First-principles data

low-density non-crystalline InGaZnO₄ (mass density 5.24 g/cm³), Ga atom (bonded to 4 O; 3.10 Å from the defect) at an O vacancy (charge +2; the missing O was bonded to 2 Ga and 1 Zn; nearest metals Zn at 2.8 Å, Ga at 3.0 Å, Ga at 3.1 Å, Ga at 3.1 Å and Zn at 3.1 Å) by LAK on r2SCAN geometries (remark: such values missed their lab check; a learned potential made the glass; includes a lasting rearrangement of the glass; the sign means little, as η is near 1) -> nuclear quadrupole coupling constant C_Q of ⁷¹Ga 14.0 MHz